formula & symmetry & case & functional & remark & result \\
\hline
trigonal Ga$_{2}$PAs & P3m1 & (11-20) surface, 3.9 Å thick & DFT (PBEsol) & - & average nearest-neighbor distance ⟨d$_{NN}$⟩ 2.326 Å; film thickness t from the outermost nuclear positions 2.552 Å; shortest interatomic contact 2.283 Å \\
orthorhombic SnSiO$_{4}$ & C222$_{1}$ & (110) surface, 15.3 Å thick & DFT (PBEsol) & - & average nearest-neighbor distance ⟨d$_{NN}$⟩ 1.692 Å; film thickness t from the outermost nuclear positions 13.26 Å; shortest interatomic contact 1.604 Å \\
orthorhombic Ba$_{2}$CdAs$_{2}$ & Cmc2$_{1}$ & (100) surface, 6.8 Å thick & DFT (PBEsol) & - & average nearest-neighbor distance ⟨d$_{NN}$⟩ 2.838 Å; film thickness t from the outermost nuclear positions 6.090 Å; shortest interatomic contact 2.538 Å \\
rhombohedral Sb & R-3m & (0001) surface, 11.0 Å film & DFT (PBEsol) & - & average nearest-neighbor distance ⟨d$_{NN}$⟩ 2.912 Å; film thickness t from the outermost nuclear positions 8.917 Å; shortest interatomic contact 2.907 Å \\
CeCu2Ge2(1 0 0) slab & I4/mmm, no. 139 & 6.2 Å thick film & DFT (PBEsol) & - & average nearest-neighbor distance ⟨d$_{NN}$⟩ 2.532 Å; film thickness t from the outermost nuclear positions 4.393 Å; shortest interatomic contact 2.374 Å \\
monoclinic SnSSe & C2/m & 2D sheet, 1 monolayer & PBE+D3(BJ) & - & average nearest-neighbor distance ⟨d$_{NN}$⟩ 2.635 Å; thickness excluding van der Waals radii 3.266 Å; a-axis lattice constant 3.747 Å; unit-cell parameter b 6.473 Å \\
trigonal Ti$_{2}$InN$_{3}$ & P-3m1 & (10-10) surface, 5.3 Å thick & DFT (PBEsol) & - & average nearest-neighbor distance ⟨d$_{NN}$⟩ 1.875 Å; film thickness t from the outermost nuclear positions 5.402 Å; shortest interatomic contact 1.789 Å \\
VNbC2 & R-3m & (10-10) surface, 5.3 Å film & DFT (PBE) & - & average nearest-neighbor distance ⟨d$_{NN}$⟩ 1.972 Å; film thickness t from the outermost nuclear positions 4.244 Å; shortest interatomic contact 1.900 Å \\
monoclinic ZrTiO$_{4}$ & P2/c & (001) surface, 10.3 Å thick & DFT (PBE) & - & average nearest-neighbor distance ⟨d$_{NN}$⟩ 1.936 Å; film thickness t from the outermost nuclear positions 8.766 Å; shortest interatomic contact 1.785 Å \\
tetragonal NbTe$_{4}$ & P4/mcc & (110) surface, 13.8 Å thick & DFT (PBEsol) & - & average nearest-neighbor distance ⟨d$_{NN}$⟩ 2.826 Å; film thickness t from the outermost nuclear positions 13.24 Å; shortest interatomic contact 2.732 Å \\
trigonal NbWMo & P3m1 & (11-20) surface, 4.5 Å thick & DFT (PBEsol) & - & average nearest-neighbor distance ⟨d$_{NN}$⟩ 2.573 Å; film thickness t from the outermost nuclear positions 2.322 Å; shortest interatomic contact 2.543 Å \\
HfZr & - & (11-20) film, about 8 Å thick, with Mg for the outermost Hf & DFT (PBEsol) & - & average nearest-neighbor distance ⟨d$_{NN}$⟩ 3.029 Å; thickness excluding van der Waals radii 6.407 Å; nearest-neighbor distance between a substituted site and the rest of the film 3.114 Å \\
orthorhombic PtPb$_{4}$ & Ccce & (001) surface, 13.3 Å thick & DFT (PBEsol) & - & average nearest-neighbor distance ⟨d$_{NN}$⟩ 2.794 Å; film thickness t from the outermost nuclear positions 12.14 Å; shortest interatomic contact 2.698 Å \\
WMoTeSe$_{3}$ & - & 2D sheet & DFT (PBEsol) & - & average nearest-neighbor distance ⟨d$_{NN}$⟩ 2.549 Å; thickness excluding van der Waals radii 3.545 Å; a-axis lattice constant 3.321 Å; unit-cell parameter b 5.746 Å; mean separation ⟨d⟩ between selenium and its 3 closest neighbors 2.524 Å; mean separation ⟨d⟩ between tellurium and its 3 closest neighbors 2.693 Å \\
tetragonal CoAl$_{3}$ & P4/mmm & (110) surface, 5.8 Å thick & DFT (PBE) & - & average nearest-neighbor distance ⟨d$_{NN}$⟩ 2.525 Å; film thickness t from the outermost nuclear positions 4.060 Å; shortest interatomic contact 2.410 Å \\
ScSb3Se2Te4 & Pm & sheet, 1 layer & PBE+D3(BJ) & - & average nearest-neighbor distance ⟨d$_{NN}$⟩ 2.831 Å; thickness excluding van der Waals radii 7.060 Å; a-axis lattice constant 4.088 Å; unit-cell parameter b 7.187 Å \\
InAlPAs & R3m & (11-20) surface, 8.2 Å film & DFT (PBE) & - & average nearest-neighbor distance ⟨d$_{NN}$⟩ 2.451 Å; film thickness t from the outermost nuclear positions 7.168 Å; shortest interatomic contact 2.365 Å \\
rhombohedral Cd$_{2}$SeTe & R3m & (11-20) surface, 6.8 Å thick & DFT (PBE) & - & average nearest-neighbor distance ⟨d$_{NN}$⟩ 2.682 Å; film thickness t from the outermost nuclear positions 5.077 Å; shortest interatomic contact 2.611 Å \\
Au & - & slab cut parallel to the (111) plane, thickness ≈ 9 Å, In substituted for the outermost Au & DFT (PBE) & - & average nearest-neighbor distance ⟨d$_{NN}$⟩ 2.824 Å; thickness excluding van der Waals radii 7.547 Å; nearest-neighbor distance between a substituted site and the rest of the film 2.796 Å \\
delafossite PdCoO$_{2}$ & - & (11-20) surface, 7.2 Å thick & DFT (PBE) & - & average nearest-neighbor distance ⟨d$_{NN}$⟩ 1.901 Å; film thickness t from the outermost nuclear positions 5.683 Å; shortest interatomic contact 1.849 Å \\
Fe & - & slab cut parallel to the (0001) plane, thickness ≈ 10 Å, Co substituted for the outermost Fe & DFT (PBEsol) & doubtful & average nearest-neighbor distance ⟨d$_{NN}$⟩ 2.397 Å; thickness excluding van der Waals radii 7.787 Å; nearest-neighbor distance between a substituted site and the rest of the film 2.395 Å \\
Cu & - & (311) surface, 10.7 Å thick & DFT (PBEsol) & - & average nearest-neighbor distance ⟨d$_{NN}$⟩ 2.469 Å; film thickness t from the outermost nuclear positions 9.459 Å; shortest interatomic contact 2.438 Å \\
monteponite (CdO) & - & (110) surface, 5.1 Å thick & DFT (PBE) & - & average nearest-neighbor distance ⟨d$_{NN}$⟩ 2.322 Å; film thickness t from the outermost nuclear positions 3.232 Å; shortest interatomic contact 2.310 Å \\
rhombohedral Al$_{2}$AsSb & R3m & (11-20) surface, 8.4 Å thick & DFT (PBEsol) & - & average nearest-neighbor distance ⟨d$_{NN}$⟩ 2.502 Å; film thickness t from the outermost nuclear positions 7.265 Å; shortest interatomic contact 2.440 Å \\